Computed values

BaLaCu$_{2}$Sb$_{2}$ [P$\bar{3}$m1] was studied in PBEsol (remark: doubtful: two programs disagree under PBEsol), where its bare c-axis plasma frequency ω$_{p}$,c equals 0.766 eV. Within PBEsol, Ti$_{2}$GaN [R$\bar{3}$m] is found to have a bare c-axis plasma frequency ω$_{p}$,c of 3.694 eV, a directionally averaged resistivity–mean free path product of 15.93 10⁻¹⁶ Ω m², a ρλ figure of merit for basal-plane transport of 16.44 10⁻¹⁶ Ω m², a c-axis resistivity scaling figure of merit (ρ$_{0λ}$) of 15.01 10⁻¹⁶ Ω m², a total energy with respect to the P63/mmc structure of 48.65 meV per atom and a Poisson's ratio (Voigt–Reuss–Hill average) of 0.243. SrAuGe3 [I4mm] (on the lattice of SrAuSn3) was studied in PBEsol (remark: doubtful), where its bare c-axis plasma frequency ω$_{p}$,c equals 1.950 eV. Within PBEsol, La$_{2}$AgCd$_{3}$ [P$\bar{6}$m2] (on the lattice of La2AgIn3) (remark: doubtful) is found to have a bare c-axis plasma frequency ω$_{p}$,c of 3.571 eV and a c-axis resistivity scaling figure of merit (ρ$_{0λ}$) of 13.48 10⁻¹⁶ Ω m². Within r²SCAN, Hf$_{2}$NbZn [P4/mmm] (remark: doubtful) is found to have a bare c-axis plasma frequency ω$_{p}$,c of 3.544 eV. HfZr$_{4}$Cu [P4/mmm] was studied in r²SCAN (remark: doubtful), where its bare c-axis plasma frequency ω$_{p}$,c equals 3.091 eV. Within r2SCAN+D3(BJ), V$_{2}$Ga [I4/mmm] (remark: doubtful) is found to have a bare c-axis plasma frequency ω$_{p}$,c of 2.081 eV and a c-axis resistivity scaling figure of merit (ρ$_{0λ}$) of 40.83 10⁻¹⁶ Ω m². Within PBEsol, PtNiCuAl$_{3}$ [P4mm] (remark: doubtful) is found to have a bare c-axis plasma frequency ω$_{p}$,c of 5.104 eV. Sr$_{5}$Mg [P4/mmm] was studied in PBEsol (remark: doubtful: two programs disagree under PBEsol), where its bare c-axis plasma frequency ω$_{p}$,c equals 1.690 eV and its c-axis resistivity scaling figure of merit (ρ$_{0λ}$) equals 42.62 10⁻¹⁶ Ω m². Sr$_{2}$Zn$_{3}$ [P$\bar{3}$m1] was studied in r²SCAN (remark: doubtful), where its bare c-axis plasma frequency ω$_{p}$,c equals 3.267 eV. Within PBEsol, VCuAl [I4mm] (on the lattice of TaCuAl) (remark: doubtful) is found to have a bare c-axis plasma frequency ω$_{p}$,c of 2.010 eV. Within PBEsol, In$_{2}$GaTe$_{3}$ [P$\bar{3}$m1] (+1% biaxial strain in the (0001) plane) (remark: doubtful) is found to have a bare c-axis plasma frequency ω$_{p}$,c of 5.718 eV and a ΔE vs. the undeformed cell of 1.062 meV per atom. Within r²SCAN, Sr2IrGe [R3m] (on the lattice of Sr2NiGe) (remark: doubtful) is found to have a bare c-axis plasma frequency ω$_{p}$,c of 2.255 eV and a c-axis resistivity scaling figure of merit (ρ$_{0λ}$) of 43.64 10⁻¹⁶ Ω m². YZr$_{2}$Cu [P4mm] was studied in PBEsol (remark: doubtful), where its bare c-axis plasma frequency ω$_{p}$,c equals 2.783 eV. BaPdNiAl [R3m] was studied in PBEsol (remark: doubtful), where its bare c-axis plasma frequency ω$_{p}$,c equals 2.541 eV. Within r²SCAN, TiAgCu$_{2}$ [I4/mmm] (on the lattice of TiRhCu2) (remark: doubtful) is found to have a bare c-axis plasma frequency ω$_{p}$,c of 2.026 eV.